{"formula": "Li₅Ni₃N₃", "sg": "P-62m", "case": "grain-boundary-free, perfectly rough surfaces (p = 0), orientationally averaged", "xc": "RPBE + a Boltzmann size-effect model", "remark": "not checked against measurements; its bulk resistivity comes from a calculation that missed its lab check", "square-wire resistivity at 295 K (5 nm wide) [μΩ cm]": 525, "square-wire resistivity at 295 K (10 nm wide) [μΩ cm]": 277, "square-wire resistivity at 295 K (20 nm wide) [μΩ cm]": 153, "square-wire resistivity at 295 K (50 nm wide) [μΩ cm]": 79.1}